Computed values

Compound  Symmetry  Case  Functional  Remark  Result
MnFe<sub>8</sub>Pt<sub>3</sub>  P2/m, No. 10  Au incorporated on the Pt sublattice (Au<sub>Pt</sub>) (next to 11 Fe and 1 Mn), 1 out of 6  r²SCAN  not the ground state  D(E) averaged from about 0.4 eV below to about 0.4 eV above E<sub>F</sub> 0.613 states/eV per atom; spin polarisation in the vicinity of the Fermi level -55.49 %; net spin magnetisation per cell 56.74 μ_B; maximum local spin moment 3.845 μ_B
A15 trivanadium silicide  Pm-3n, No. 223  -  HISS  -  D(E) averaged from about 0.4 eV below to about 0.4 eV above E<sub>F</sub> 0.842 states/eV per atom
Au<sub>3</sub>Ag<sub>7</sub>In<sub>2</sub>  P3m1, No. 156  Pb incorporated on the Ag sublattice (Pb<sub>Ag</sub>) (site 1 of 7), 1 out of 28  r²SCAN  doubtful: the cells may differ in a second way, such as a distortion that only some of them made, so their differences needn't come from the stated change  D(E) averaged from about 0.4 eV below to about 0.4 eV above E<sub>F</sub> 0.313 states/eV per atom
RuPdGa<sub>2</sub>  Fm-3m, No. 225  neutral Ga-on-Pd antisite defect (Ga<sub>Pd</sub>), 32 atoms/cell  LDA  -  D(E) averaged from about 0.4 eV below to about 0.4 eV above E<sub>F</sub> 0.502 states/eV per atom
Sc<sub>2</sub>RuPd  P4/mmm, No. 123  -  r²SCAN  -  D(E) averaged from about 0.4 eV below to about 0.4 eV above E<sub>F</sub> 0.337 states/eV per atom
ordered Si<sub>0.5</sub>Sn<sub>0.375</sub>Ge<sub>0.125</sub>  P-43m, No. 215  As incorporated on the Ge sublattice (As<sub>Ge</sub>), 1 out of 4  LDA  -  D(E) averaged from about 0.4 eV below to about 0.4 eV above E<sub>F</sub> 0.168 states/eV per atom
ordered Ba<sub>0.25</sub>Ca<sub>0.75</sub>Pd<sub>2</sub>  P3m1, No. 156  -  HSE06  -  D(E) averaged from about 0.4 eV below to about 0.4 eV above E<sub>F</sub> 0.229 states/eV per atom
Ni<sub>5</sub>SbGe<sub>2</sub>S<sub>8</sub>  I-4m2, No. 119  large pair separation  r²SCAN+SOC  -  D(E) averaged from about 0.4 eV below to about 0.4 eV above E<sub>F</sub> 0.676 states/eV per atom